We ran DFT (PBEsol) on Mo5 Zr3 (Im-3m) and found that its incompressibility is 189 GPa.
We ran DFT (r2SCAN) on Co1 Ir2 W1 (Amm2) and found that its incompressibility is 325 GPa.